formula & case & theory & remark & energy relative to the wurtzite phase [meV per formula unit] \\
\hline
halite-type GaN with scandium replacing 50% of the host cations & σ = 0, single SQS configuration, Ga$_{24}$Sc$_{24}$N$_{48}$ & DFT (LDA) & the same calculation in r2SCAN+rVV10 missed its lab check & 68.1 \\
rock-salt GaN co-doped with 8.33 at.% Zn and 4.17 at.% Ta (cation basis) & σ = 0, single SQS configuration, Ga$_{42}$Zn$_4$Ta$_2$N$_{48}$ & DFT-r2SCAN & the same calculation in r2SCAN+rVV10 missed its lab check & 843.5 \\
rock-salt GaN co-doped with 4.17 at.% Zn and 4.17 at.% Hf (cation basis) & σ = 0, single SQS configuration, Ga$_{44}$Zn$_2$Hf$_2$N$_{48}$ & r2SCAN+rVV10 & this method missed its lab check & 796.6 \\
cubic zinc-blende Al$_{0.75}$Sc$_{0.25}$N with 4.17% of the cations substituted by Gd & σ = 0, single SQS configuration, Al$_{34}$Sc$_{12}$Gd$_2$N$_{48}$ & r2SCAN+rVV10 & not checked against measurements & 113.3 \\
La-substituted Ga$_{0.75}$Sc$_{0.25}$N in the layered hexagonal phase, kept flat, with La at 4.17% cation-site occupancy & σ = 0, single SQS configuration, Ga$_{34}$Sc$_{12}$La$_2$N$_{48}$ & DFT-r2SCAN & not checked against measurements & 276.7 \\
cubic zinc-blende AlN with 20.8% of the cations substituted by Sc & σ = 0, single SQS configuration, Al$_{38}$Sc$_{10}$N$_{48}$ & HSE06 on r2SCAN+rVV10 geometries & not checked against measurements & 93.3 \\
zinc blende Zn0.67Mg0.33O with uncompensated vacancies on 6.25% of the O sites & σ = 0, single SQS configuration, Zn$_{32}$Mg$_{16}$O$_{45}$ & DFT (LDA) & not checked against measurements & 24.6 \\
AlN with dual cation substitution by Mg (8.33%) and Si (8.33%) in the layered-hexagonal (h-BN-type) phase, layers held planar & σ = 0, single SQS configuration, Al$_{40}$Mg$_4$Si$_4$N$_{48}$ & DFT-PBEsol & not checked against measurements & 176.8 \\
halite-type Al$_{0.67}$Sc$_{0.33}$N with gadolinium replacing 8.33% of the host cations & σ = 0, single SQS configuration, Al$_{28}$Sc$_{16}$Gd$_4$N$_{48}$ & DFT-r2SCAN & the same calculation in r2SCAN+rVV10 missed its lab check & 203.9 \\
rock-salt GaN co-doped with 12.5 at.% Zn and 12.5 at.% Ti (cation basis) & σ = 0, single SQS configuration, Ga$_{36}$Zn$_6$Ti$_6$N$_{48}$ & r2SCAN+rVV10 & this method missed its lab check & 633.8 \\
layered hexagonal (held flat) Zn0.67Mg0.33O with Na on 4.17% of the cation sites and compensating vacancies on 2.08% of the O sites & stress-free, one quasi-random Zn30Mg16Na2O47 cell & DFT-PBEsol & not checked against measurements & 39.4 \\
Gd-substituted Ga$_{0.75}$Sc$_{0.25}$N in the layered hexagonal phase, kept flat, with Gd at 16.7% cation-site occupancy & σ = 0, single SQS configuration, Ga$_{28}$Sc$_{12}$Gd$_8$N$_{48}$ & HSE06 on r2SCAN+rVV10 geometries & not checked against measurements & 187.6 \\
layered hexagonal Al$_{0.75}$Sc$_{0.25}$N (layers constrained to be planar) doped with 12.5% Mg on the cation sublattice and charge-compensated by 4.17% vacancies on the N sublattice & σ = 0, single SQS configuration, Al$_{30}$Sc$_{12}$Mg$_6$N$_{46}$ & r2SCAN+rVV10 & not checked against measurements & 43.1 \\
rock-salt GaN co-doped with 12.5 at.% Ca and 12.5 at.% Hf (cation basis) & σ = 0, single SQS configuration, Ga$_{36}$Ca$_6$Hf$_6$N$_{48}$ & DFT (LDA) & the same calculation in r2SCAN+rVV10 missed its lab check & 434.9 \\
In-substituted GaN in the layered hexagonal phase, kept flat, with In at 16.7% cation-site occupancy & σ = 0, single SQS configuration, Ga$_{40}$In$_8$N$_{48}$ & DFT-PBEsol & not checked against measurements & 439.3 \\
layered hexagonal (held flat) GaN with Mg on 25% of the cation sites and Nb on 12.5% of the cation sites & stress-free, one quasi-random Ga30Mg12Nb6N48 cell & HSE06 on r2SCAN+rVV10 geometries & not checked against measurements & 215.5 \\
cubic zinc-blende GaN with 8.33% of the cations substituted by In & σ = 0, single SQS configuration, Ga$_{44}$In$_4$N$_{48}$ & DFT-r2SCAN & not checked against measurements & 14.4 \\
layered hexagonal (held flat) ZnO with Mg on 50% of the cation sites, with the dopants confined to every second basal plane & stress-free, Zn24Mg24O48 cell & DFT-r2SCAN & not checked against measurements & 11.3 \\
cubic zinc-blende AlN with 8.33% of the cations substituted by Y & σ = 0, single SQS configuration, Al$_{44}$Y$_4$N$_{48}$ & r2SCAN+rVV10 & not checked against measurements & 67.0 \\
rock salt AlN with In on 8.33% of the cation sites & stress-free, one quasi-random Al44In4N48 cell & DFT (LDA) & the same calculation in r2SCAN+rVV10 missed its lab check & 300.9 \\
GaN with dual cation substitution by Sr (8.33%) and Ti (8.33%) in the layered-hexagonal (h-BN-type) phase, layers held planar & σ = 0, single SQS configuration, Ga$_{40}$Sr$_4$Ti$_4$N$_{48}$ & HSE06 on r2SCAN+rVV10 geometries & not checked against measurements & 401.1 \\
zinc blende AlN co-doped with 25% Zn and 25% Zr on the cation sites & σ = 0, single SQS configuration, Al$_{24}$Zn$_{12}$Zr$_{12}$N$_{48}$ & DFT-r2SCAN & not checked against measurements & 60.9 \\
cubic zinc-blende GaN with 25% of the cations substituted by Dy & σ = 0, single SQS configuration, Ga$_{36}$Dy$_{12}$N$_{48}$ & DFT-r2SCAN & not checked against measurements & 73.3 \\
rock salt AlN with Si on 12.5% of the cation sites and compensating vacancies on 4.17% of the cation sites & stress-free, one quasi-random Al40Si6N48 cell & r2SCAN+rVV10 & this method missed its lab check & 319.5 \\